With r2SCAN+rVV10, we obtain for a surface Al atom (bonded to 6 Ru and 3 Al, and to F of the adsorbate; level with the adsorbate-free surface's top heavy atom) beside reacted CF2 (split into CF (on Ru) and F (on Al)) on bare RuAl(110) surface (surface coverage 1.00 nm⁻²) (remark: other products may be lower) a min. Al-Ru bond distance of 2.55 Å, a largest bonded Al–Ru distance of 2.70 Å, an Al-Al bond length (min) of 2.92 Å, a largest bonded Al–Al distance of 2.96 Å and an Al–F bond length to the adsorbate of 1.76 Å.